DFT results

- clean (100) surface of TiN, reaction MoO2Cl2 → MoO2Cl* + Cl* at a full inhibitor layer of CF3COOH (bound by CF3COOH → C2O2F3* + ½ H2; 5.6 per nm²), cell footprint 1.78 nm²: r²SCAN+rVV10 (remark: its electronic state is in doubt) reacting Mo-Cl distance at the transition state 3.65 angstrom, reacting Cl-Ti distance at the transition state 2.38 angstrom